Relaxed structures from a DFT study of the aqueous equilibrium C2HF3O2 ⇌ C2F3O2⁻ + H⁺; ligand, in any protonation state: trifluoroacetate

They can include metastable forms and fragments. Learned potentials proposed many of the starting structures.

A dissolved species (2 C, 3 F, 1 H and 2 O atoms, singlet), relaxed in B3LYP-D4 in a continuum of water:
8
pbc="F F F"
O 0.274 0.853 1.509
C 0.295 0.47 0.368
C -0.599 -0.708 -0.12
F -1.42 -1.105 0.852
F 0.16 -1.754 -0.486
F -1.34 -0.345 -1.178
O 1.029 0.927 -0.622
H 1.602 1.662 -0.323

A dissolved species with 12 outer waters (2 C, 3 F, 25 H and 14 O atoms, singlet), relaxed in B3LYP-D4 in a continuum of water:
44
pbc="F F F"
O 1.641 -1.138 2.123
C 0.678 -0.401 2.282
C -0.334 -0.741 3.416
F 0.135 -0.267 4.588
F -0.481 -2.065 3.541
F -1.542 -0.204 3.212
O 0.393 0.688 1.668
H 1.026 0.9 0.829
O -1.077 -1.681 0.256
H -0.411 -1.595 -0.464
H -1.78 -2.27 -0.099
O 1.714 1.14 -0.365
H 2.707 1.06 -0.366
H 1.405 1.895 -0.923
O -4.755 -0.764 -0.938
H -3.994 -0.158 -0.759
H -5.375 -0.617 -0.208
O 3.023 -2.087 -0.267
H 2.347 -2 -0.963
H 2.554 -1.808 0.543
O -2.412 0.578 -0.585
H -2.129 1.436 -0.187
H -1.888 -0.139 -0.149
O -1.08 0.744 -2.958
H -1.674 0.664 -2.165
H -1.665 0.784 -3.73
O 0.32 2.857 -1.901
H 0.605 3.553 -2.512
H -0.159 2.182 -2.445
O -3.306 -3.104 -0.644
H -3.226 -3.51 -1.52
H -3.888 -2.316 -0.779
O 0.755 -1.051 -1.768
H 0.134 -0.639 -2.404
H 1.122 -0.273 -1.287
O 4.297 0.449 -0.238
H 4.003 -0.478 -0.383
H 4.402 0.493 0.741
O -1.469 3.05 0.22
H -2.116 3.757 0.08
H -0.834 3.132 -0.528
O 4.152 0.35 2.543
H 3.364 -0.223 2.494
H 4.818 -0.184 3.002

A dissolved species (2 C, 3 F and 2 O atoms, charge -1, singlet), relaxed in B3LYP-D4 in a continuum of water:
7
pbc="F F F"
O -0.263 1.463 -1.166
C -0.669 0.547 -0.428
C 0.436 -0.334 0.262
F 0.319 -1.632 -0.101
F 0.32 -0.292 1.609
F 1.691 0.045 -0.036
O -1.833 0.203 -0.14

A dissolved species (2 C, 3 F and 2 O atoms, charge -1, singlet), relaxed in B3LYP-D4 in a continuum of water:
7
pbc="F F F"
O 0.884 -1.643 -0.044
C 0.416 -0.661 0.565
C -0.282 0.409 -0.351
F -0.894 -0.142 -1.417
F 0.637 1.282 -0.833
F -1.207 1.137 0.302
O 0.447 -0.381 1.779

A dissolved species with 12 outer waters (2 C, 3 F, 24 H and 14 O atoms, charge -1, singlet), relaxed in B3LYP-D4 in a continuum of water:
43
pbc="F F F"
O -0.362 -1.631 -0.54
C -1.276 -1.066 0.093
C -2.702 -1.685 -0.085
F -2.663 -2.994 -0.382
F -3.344 -1.061 -1.101
F -3.462 -1.542 1.013
O -1.231 -0.049 0.816
O -0.347 4.504 -0.839
H -0.663 5.376 -0.558
H -0.192 4.565 -1.817
O 1.913 3.227 0.16
H 1.582 2.536 0.776
H 1.115 3.724 -0.127
O 2.411 1.383 -1.863
H 2.287 2.098 -1.192
H 2.413 0.562 -1.321
O 2.218 -0.786 -0.064
H 2.045 -0.16 0.673
H 1.308 -1.098 -0.292
O -0.894 -3.227 2.877
H -0.947 -2.263 2.795
H -0.358 -3.521 2.097
O -1.799 2.125 -0.986
H -1.589 1.519 -0.251
H -1.355 2.976 -0.776
O 0.518 -4.045 0.674
H 0.189 -3.325 0.1
H 1.466 -3.815 0.82
O 0.061 4.285 -3.525
H 0.062 3.292 -3.475
H 0.957 4.525 -3.806
O 1.102 1.055 1.704
H 0.237 0.67 1.415
H 1.091 1.038 2.673
O -0.05 1.583 -3.102
H 0.827 1.45 -2.665
H -0.689 1.672 -2.356
O 3.139 -3.151 0.983
H 3.368 -3.012 1.914
H 2.895 -2.254 0.642
O -3.391 -4.405 2.716
H -2.5 -3.984 2.783
H -3.388 -5.092 3.398

A dissolved species with 12 outer waters (2 C, 3 F, 24 H and 14 O atoms, charge -1, singlet), relaxed in B3LYP-D4 in a continuum of water:
43
pbc="F F F"
O 0.613 -1.401 -0.439
C 1.67 -0.775 -0.241
C 2.612 -0.565 -1.474
F 2.098 -1.051 -2.613
F 3.798 -1.178 -1.272
F 2.869 0.743 -1.671
O 2.096 -0.284 0.828
O -1.104 -0.579 3.715
H -2.03 -0.31 3.818
H -0.681 0.155 3.203
O 4.053 1.607 1.254
H 4.483 1.388 2.095
H 3.437 0.857 1.078
O -2.077 -4.205 -1.974
H -1.313 -4.772 -1.787
H -1.689 -3.335 -2.249
O -0.804 -2.501 1.707
H -0.284 -2.045 1.008
H -0.928 -1.833 2.42
O -3.311 -0.651 -1.057
H -2.829 0.044 -0.555
H -3.311 -1.449 -0.476
O -1.789 1.382 0.13
H -1.242 1.592 -0.676
H -2.342 2.165 0.273
O 0.142 1.25 2.091
H 0.81 0.635 1.713
H -0.556 1.311 1.393
O 1.468 3.829 -1.178
H 1.613 3.695 -0.203
H 1.074 4.711 -1.256
O -0.202 1.837 -1.991
H 0.395 2.589 -1.742
H -0.663 2.128 -2.791
O 1.901 3.368 1.467
H 1.215 2.717 1.741
H 2.727 2.831 1.443
O -3.142 -3.04 0.359
H -2.329 -2.861 0.893
H -2.809 -3.549 -0.415
O -1.198 -1.663 -2.554
H -0.466 -1.546 -1.911
H -1.97 -1.241 -2.105

A dissolved species with 12 outer waters (2 C, 3 F, 24 H and 14 O atoms, charge -1, singlet), relaxed in B3LYP-D4 in a continuum of water:
43
pbc="F F F"
O 1.928 -1.067 -0.871
C 1.771 -1.252 0.356
C 1.074 -2.604 0.728
F 1.939 -3.629 0.553
F 0.005 -2.849 -0.049
F 0.664 -2.641 2.004
O 2.118 -0.531 1.31
O -1.28 -0.244 -3.477
H -1.582 -0.334 -4.393
H -0.593 -0.948 -3.363
O 2.472 1.374 -1.972
H 3.206 1.29 -2.599
H 2.335 0.468 -1.598
O -1.402 0.116 0.219
H -1.473 1.04 -0.109
H -1.011 0.207 1.116
O -0.078 0.634 2.659
H 0.056 1.569 2.356
H 0.732 0.171 2.359
O -3.362 -1.707 -0.04
H -2.685 -0.987 0.065
H -4.208 -1.295 0.189
O -0.493 0.392 5.368
H 0.263 0.809 5.805
H -0.311 0.495 4.402
O 0.384 3.109 1.561
H 1.274 2.841 1.225
H -0.202 3.065 0.772
O -0.009 2.154 -2.944
H -0.452 1.305 -3.182
H 0.894 1.891 -2.65
O 2.823 2.112 0.717
H 2.802 2.065 -0.263
H 2.645 1.179 0.976
O 0.672 -2.137 -3.072
H 1.333 -2.084 -3.778
H 1.14 -1.827 -2.261
O -1.286 2.752 -0.657
H -0.826 2.605 -1.531
H -2.053 3.313 -0.848
O -2.708 -3.745 1.717
H -3.541 -4.061 2.095
H -2.973 -3.016 1.105
